GGA-PBEsol gives the (130) surface of Pt3Ge2 (Cmcm) a surface energy γ of 1.1 J/m2.